Computed values

compound, symmetry, case, method, calculated smallest direct gap [eV], energy relative to the unstrained cell [meV/atom], "mean in-plane stress, positive in tension [GPa]"
Y2C3N6, C2/m, "(001) biaxial strain, ε = -1.2%", HSE06, 3.771, 1.990, -2.126